PdNi3ZrHf2As4 in Cm by B1WC (remark: doubtful: it includes the strain energy of another functional's geometry) -> E_mix (ref. Hf2ZrNi4As4 and Hf2ZrPd4As4, both I-42m) 6.532 meV/atom